Computed values

At the r2SCAN level, the (100) surface plane of TiZr2Ge2 [P4/mbm, no. 127] (10.4 Å slab) shows a work function Φ of 3.5 eV.